PBEsol+DMFT gives rhombohedral CuNiAl12 (R-3) a maximum dynamically screened moment of a d shell in the paramagnetic state of 0.047 μB, a largest instantaneous d-shell magnetic moment of 0.990 μB and a mass enhancement factor of 1.036.